## amorphous In-Ga-Zn-O (In:Ga:Zn = 2:3:1), H atom (neighbours Ga at 1.58 Å (which has 4 O), In at 2.26 Å (4 O); nearest O at 2.52 and 2.57 Å) at an O vacancy holding two H (charge +2; as one H on metal and a hydroxyl; the missing O was bonded to 2 In and 2 Ga; nearest metals Ga at 1.9 Å, Ga at 2.4 Å, In at 2.5 Å, In at 3.0 Å and In at 3.4 Å)
HSE06 on r2SCAN geometries results
remark: such values missed their lab check, which had only other elements; a learned potential made the glass
quadrupole coupling C_Q of ²H: 0.074 MHz
field-gradient asymmetry η: 0.13

## 6-atom manganese cluster on an unsupported MoS2 monolayer with one out of 16 upper-layer S atoms missing, lowest-energy geometry found, no chemical reaction with the support
r2SCAN+rVV10 results
remark: this method missed its lab check; each separated part has a vacancy of its own
binding energy per atom against isolated adatoms (positive if bound): -1.08 eV
energy to split into adsorbed clusters of 4 and 2 atoms: -0.46 eV